Computed values

the gas-phase protolysis Ru(EtCp)(dmpd) + HCl → Ru(EtCp)Cl + Hdmpd (Hdmpd: 2,4-dimethyl-1,3-pentadiene, dmpd: 2,4-dimethylpentadienyl) was studied in r2SCAN-D4//ωB97X-D3(BJ) (remark: the same calculation in ωB97M-V missed its lab check on activation energies), where its enthalpy change at 298 K from the separated reactants to the singlet activated complex of step 1 of 2 equals 4.8 kJ/mol.

the gas-phase silylation Ir(acac)(cod) + Si2H6 → Ir(SiH3)(cod) + SiH3OC(CH3)(CHC(CH3)(O)) (acac: acetylacetonate, cod: 1,5-cyclooctadiene) was studied in PBE0-D3(BJ)//ωB97X-D3(BJ) (remark: not checked against measurements; a far lower saddle may exist), where its enthalpy change at 298 K from the separated reactants to the singlet activated complex of step 2 of 2 equals 34.2 kJ/mol.

the reaction of RhCl(CO)$_{2}$ with SiH$_{2}$Cl$_{2}$ to form Rh(SiHCl$_{2}$)(CO)$_{2}$ and HCl in the gas phase was studied in ωB97M-V//ωB97X-D3(BJ) (remark: not checked against measurements; a lower saddle may exist), where its enthalpy change at 298 K from the separated reactants to the singlet activated complex of step 1 of 2 equals -42.5 kJ/mol.

Within ωB97M-V//ωB97X-D3(BJ), the gas-phase silylation Rh(hfac)(CO)2 + SiH4 → Rh(SiH3)(CO)2 + Hhfac (Hhfac: hexafluoroacetylacetone (enol), hfac: hexafluoroacetylacetonate) (remark: not checked against measurements; DFT didn't confirm the whole path; the saddle lies below the separated products; a lower saddle may exist; part of the path wasn't followed, so the barrier may be higher) is found to have a singlet TS enthalpy at 298 K with respect to the isolated reactants of 100.7 kJ/mol.